Sc3Ir4Si4 (Immm) / r2SCAN meta-GGA / nearest neighbours (Ir–Si): 2.35 Å / nearest neighbours (Sc–Si): 2.76 Å
AcTcO4F2 (P1, no. 1) / r2SCAN meta-GGA / nearest neighbours (Tc–O): 1.71 Å / nearest neighbours (Ac–F): 2.42 Å
BaAg2Al2 (I4/mmm, no. 139) / r2SCAN meta-GGA / nearest neighbours (Ag–Al): 2.65 Å / nearest neighbours (Ba–Ag): 3.53 Å
Y12Ge5S28 (P1) / r2SCAN meta-GGA / nearest neighbours (Ge–S): 2.18 Å / nearest neighbours (Y–S): 2.66 Å
K2Na2Sm4Nb2O13 (C2/c, no. 15) / r2SCAN meta-GGA / nearest neighbours (Nb–O): 1.83 Å / nearest neighbours (Na–O): 2.27 Å / nearest neighbours (Sm–O): 2.35 Å / nearest neighbours (K–O): 2.80 Å
WNi2RhPt (P2_1/m, no. 11) / r2SCAN meta-GGA / nearest neighbours (W–Ni): 2.45 Å / nearest neighbours (Ni–Rh): 2.55 Å / nearest neighbours (Ni–Pt): 2.57 Å
CrSnVO6 (P4_2nm, no. 102) / r2SCAN+U / nearest neighbours (V–O): 1.86 Å / nearest neighbours (Cr–O): 1.97 Å / nearest neighbours (Sn–O): 2.04 Å
RbCuH2 (Fddd, no. 70) / r2SCAN meta-GGA / nearest neighbours (Cu–H): 1.70 Å / nearest neighbours (Rb–H): 3.10 Å
CoCu14Ga (Amm2, no. 38) / r2SCAN meta-GGA / nearest neighbours (Cu–Cu): 2.51 Å / nearest neighbours (Co–Cu): 2.52 Å / nearest neighbours (Co–Ga): 2.53 Å
Ba2Sr2Y2Cu6O13 (Fmm2, no. 42) / r2SCAN meta-GGA / nearest neighbours (Cu–O): 1.80 Å / nearest neighbours (Y–O): 2.35 Å / nearest neighbours (Sr–O): 2.61 Å / nearest neighbours (Ba–O): 2.70 Å
Tb7CoI12 (R-3, no. 148) / r2SCAN+rVV10 / nearest neighbours (Tb–Co): 2.60 Å / nearest neighbours (Tb–I): 3.03 Å
NbPtGe (Pnma) / r2SCAN meta-GGA / nearest neighbours (Pt–Ge): 2.44 Å / nearest neighbours (Nb–Ge): 2.70 Å